Simulation summary

formula, symmetry, functional, remark, net magnetization [Bohr magnetons per atom], measured
L21 Ru2VSi, -, AM05, in its own antiferromagnetic order, 0.0, -
half-Heusler MnIrSn, -, SCAN, in its own antiferromagnetic order, 0.0, -
C14 Laves phase HfMn2, -, rev-vdW-DF2, -, 0.3, -
Mn3Ta2O8, No. 88, MS2, in its own antiferromagnetic order, 0.0, -
modified-fluorite RuO2, -, r²SCAN+D4, in its own antiferromagnetic order, 0.0, -
Sr, No. 225, optB88-vdW, -, 0.0, -
Co3S4, Fd-3m, MS2, in its own antiferromagnetic order, 0.0, -
CoGa3, No. 136, rVV10, -, 0.0, -
half-Heusler MnNiSb, F-43m, vdW-DF2, -, 1.3, saturation moment per atom = 1.3 μB (C1b)
Ba2BiFeS5, Pnma, HSE06, in its own antiferromagnetic order, 0.0, -
alpha-ZrCr2, -, PBE0, in its own antiferromagnetic order, 0.0, -
Zr5Ge3, No. 193, optB88-vdW, -, 0.0, -
BaCuB2O5, No. 5, HSE06, -, 0.1, -
Heusler Mn2VGa, No. 225, r²SCAN+D3, -, 1.1, "saturation moment per atom = 0.47 μB (L21, at 4.2 or 5 K)"
A15 Nb3Pb, -, BEEF-vdW, -, 0.0, -
EuCdGeS4, No. 40, r²SCANh, in its own antiferromagnetic order, 0.0, -